Simulation summary

## α-quartz SiO2 in P3221, Sn on Si's site next to Sn on Si's site
HSE06 results
net magnetic moment of the defect with charge 0: 0 μ_B

## ferroelectric orthorhombic hafnium(IV) oxide, Mo-for-Hf substitution
r2SCAN with HSE06 band edges results
number of singly occupied orbitals in the +2 charge state: 0.00
number of singly occupied orbitals in the +1 charge state: 1
number of singly occupied orbitals in the 0 charge state: 2
number of singly occupied orbitals in the -1 charge state: 3
number of singly occupied orbitals in the -2 charge state: 2
number of singly occupied orbitals in the -3 charge state: 1